At the r²SCAN level, barium aluminum borate difluoride (BaAl(BO$_3$)F$_2$) in P-62c shows an epitaxial strain on Si(001) (best simple match) of 13.8 %.